First-principles data

Formula & Space group & System & Theory & Result \\
\hline
AgIn2AsS2 & Cc & (010) surface & the study of adsorption in HSE06+D4 (starting from r²SCAN+rVV10's structures) & adsorption energy of O by HSE06+D4 1.86 eV; adsorption energy of S by HSE06+D4 0.20 eV; adsorption energy of O less that of S by HSE06+D4 1.655 eV \\
GaTi4N3 & P63/mmc & (10-10) surface & DFT-r2SCAN & surface energy 1.97 J/m² \\